Calculations on NaBe2Zn2P3 (C2/m) (R-3m order with 67% unlike pairs) with DFT-HSE06 yield a reflectivity at 589 nm of 28.00 %, a refractive index n (λ = 589 nm) of 3.244, a k (589 nm) of 0.096, a refractive index n (λ = 193 nm) of 1.612 and a k (193 nm) of 3.086.
Calculations on Cr7Sn (Pm-3) with DFT-r2SCAN yield a reflectivity at 589 nm of 64.67 %, a refractive index n (λ = 589 nm) of 3.364, a refractive index n (λ = 193 nm) of 1.078 and a k (193 nm) of 2.391.